RbTl₄AgO₂S in P4/mmm / PBEsol / density of states within about 0.4 eV of the Fermi level: 0.149 states/eV per atom
Ba₂Nb₅O₉ in P4/mmm, Sc_Nb (5-fold site), site fraction 1/10 / r²SCAN / lattice constant a: 4.176 Å / lattice constant c: 12.33 Å / mean distance from the doped site to its 5 nearest neighbours: 2.087 Å / change in volume per atom: 0.542 %
(110) RhCo surface in I4₁/amd, 10.2 Å thick / HSE06 (remark: doubtful: it includes the strain energy of another functional's geometry) / surface energy: 1.94 J/m2
boron monoselenide in P3̄m1, nanosheet, 3-layer / r²SCAN+D3(BJ) / ionization energy: 5.28 eV